Computed values

4H-SiC (P63mc), Ga on Si's site next to vanadium (V, which isn't a vacancy) on Si's site, 4H polytype, charge -1, spin 1/2, on the hexagonal site of Si and the quasi-cubic site of Si, about Cs symmetry, nucleus: Si with 4 C at 1.84 to 1.90 Å, 3.12 Å from the atom with the most spin, mean of 2 alike; DFT-HSE06 (remark: the isotropic part lacks core polarization); isotropic ²⁹Si hyperfine parameter A_iso: -26.3 MHz; ²⁹Si anisotropic hyperfine parameter b (with A∥ = a + 2b): -1.62 MHz
1.4×10²¹ cm⁻³ C-doped InAlP2 (P-4m2 host, In-site dopant fraction 12.5%), ordered alloy, periodic array of neutral dopants, at the undoped r2SCAN lattice, site symmetry m, no spin-orbit coupling; TASK on r2SCAN geometries (remark: not checked against measurements; another form is close in energy, and other methods may prefer it; the valence band edge is ill-defined); calculated mean energy of the third-lowest minority-spin impurity band in the gap (above the valence band edge): 2.46 eV; calculated bottom of the third-lowest minority-spin impurity band in the gap (above the valence band edge): 2.10 eV; calculated top of the third-lowest minority-spin impurity band in the gap (above the valence band edge): 2.69 eV; filling of the third-lowest minority-spin impurity band in the gap: 0.0 %; share on C of the third-lowest minority-spin impurity band in the gap: 15 %; share on C's neighbors of the third-lowest minority-spin impurity band in the gap: 29 %
TiSi2 (Cmcm), Os migration by the vacancy mechanism, on Ti's site, paired with a vacancy of Ti, axes a < c < b; DFT-r2SCAN (remark: not checked against measurements); vacancy–solute binding energy, positive for attraction: 0.19 eV
amorphous multicomponent oxide with In, Ga and Zn cations in a mole ratio of 10:1:1, O atom (neighbours Zn at 2.06 Å (which has 5 O), In at 2.10 Å (5 O), In at 2.17 Å (6 O), In at 2.19 Å (6 O)), defect-free, quenched sample 5, 1 eV broadening, energy scale calibrated to ZnO's measured peak; LAK with a full core hole on r2SCAN geometries (remark: such values missed their lab check; a learned potential made the glass); O K-edge onset energy (σ = 0.25 Mb): 531.61 eV; intensity-weighted mean energy of the O K-edge absorption (528–548 eV): 538.52 eV; 1st peak energy in O K-XANES (of 3 peaks): 534.0 eV; energy of the 2nd of 3 peaks in the O K-edge XANES: 538.2 eV; energy position of peak 3 of 3 in the O K-edge absorption spectrum: 541.4 eV
amorphous ternary oxide containing indium and zinc in a mole ratio of 5 to 1, O atom (bonded to 2 In and 1 Zn at 1.92 to 2.21 Å), defect-free, quenched sample 6; r2SCAN with semicore states (remark: such values missed their lab check; a learned potential made the glass); nuclear quadrupole coupling constant C_Q of ¹⁷O: 2.03 MHz
glassy Ga2O3, Ga atom (with a share of the trapped electrons; neighbours O at 1.95, 1.97, 1.99 and 2.04 Å; nearest metal Ga at 2.44 Å; 2.59 Å from the defect) at interstitial H (charge -1; as a hydroxyl; nearest metals Ga at 2.4 Å, Ga at 2.6 Å, Ga at 3.0 Å, Ga at 3.4 Å and Ga at 3.4 Å); DFT-r2SCAN (remark: a learned potential made the glass; metals trap two of the electrons; includes a lasting rearrangement of the glass); Δns in the atomic sphere relative to the same atom without the defect: 0.11
HfZrO4 (Pc), Sc on Hf's site next to interstitial H, an ordered alloy, in its lowest form at each charge; DFT-HSE06 (remark: the supercell may bias an open shell's anisotropy; not checked against measurements); CTL (+1/0) referenced to the valence band edge, cell volume changed hydrostatically by -1.5%: 0.536 eV; CTL (+1/0) referenced to the valence band edge, cell volume changed hydrostatically by +1.5%: 0.560 eV; CTL (+1/0) referenced to the valence band edge, -2% in-plane biaxial strain on (001): 0.561 eV; CTL (+1/0) referenced to the valence band edge, +2% in-plane biaxial strain on (001): 0.540 eV; defect level E(+1/0) − Ev, uniaxially stressed along [100] to -1% strain: 0.545 eV; defect level E(+1/0) − Ev, uniaxially stressed along [100] to +1% strain: 0.551 eV
amorphous In-Ga-Zn oxide (In:Ga:Zn = 3:2:1), O atom (bonded to 1 In, 2 Ga and 1 Zn; 3.54 Å from the defect) at interstitial H (charge -1; as a hydroxyl; nearest metals Ga at 2.3 Å, Ga at 2.5 Å, In at 2.6 Å, In at 3.1 Å and In at 3.2 Å); DFT-r2SCAN (remark: not checked against measurements; a learned potential made the glass; metals trap two of the electrons, and in HSE06 such forms are almost never as stable as charge +1; includes a lasting rearrangement of the glass; without the cell's charged background, about 0.2 eV higher per unit of positive charge; with the core hole its sign may differ); O 1s binding energy shift in the initial-state approximation, relative to the O mean in the pristine film: -0.04 eV; change in the atom's initial-state O 1s binding energy on introducing the defect: -0.36 eV
Si/Ti-terminated TiSi(210) with one Si atom 0.7 Å below the surface replaced by P, axes b < c < a; rev-vdW-DF2 (remark: this method missed its lab check on pure metals); substitution energy of P for Si (P referenced to gas-phase PH3 minus 3/2 H2, Si to solid Si): -1.07 eV; E_seg (vs. equivalent site 5.0 Å deep, negative when this site is preferred): -0.22 eV
wurtzite aluminum nitride, O_N–O_N complex, charge +1, spin 1/2, about Cs symmetry, nucleus: Al with 2 N at 1.88 to 1.91 Å and 2 O at 1.99 to 2.00 Å, with the most spin; DFT-HSE06 (remark: this charge is never the stable one; the isotropic part lacks core polarization); ²⁷Al isotropic hyperfine coupling constant: 432 MHz; b(²⁷Al) = (A∥ − A_iso)/2: 21.6 MHz
isolated Cr adatom on clean m-ZrO2(-111); transition-state theory on PBEsol with r2SCAN+rVV10's prefactor (remark: the same calculation in r2SCAN+rVV10 missed its lab check on barriers; assumes that the spin changes freely along the path); hopping rate per path in the easiest direction at 25 °C: 3.1e-07 s⁻¹; hopping rate per path in the easiest direction at 100 °C: 0.0034 s⁻¹; hopping rate per path in the easiest direction at 250 °C: 140 s⁻¹; hopping rate per path in the easiest direction at 400 °C: 51000 s⁻¹
magnesium and tin co-doped AlN, rocksalt phase, at 16.7% and 16.7% of the cation sites, respectively, stress-free, one quasi-random Al32Mg8Sn8N48 cell; r2SCAN+rVV10 (remark: the same calculation in HSE06 missed its lab check); calculated E_gap (counting any defect levels): 3.45 eV